Computed values

We ran rev-vdW-DF2 on the reaction Ru(acac)2(CO)2* → Ru(CH3C(O)CC(CH3)O)(acac)(CO)2* + H* on Al-terminated RuAl(100) precovered with 4.3 C2H5 per nm² (1.61 nm² cell, acac: acetylacetonate) (remark: this method missed its lab check on clean surfaces' barriers; it binds differently on the clean surface) and found that its ΔE_a,app (covered − clean), with gas-phase reference states is 2.06 eV.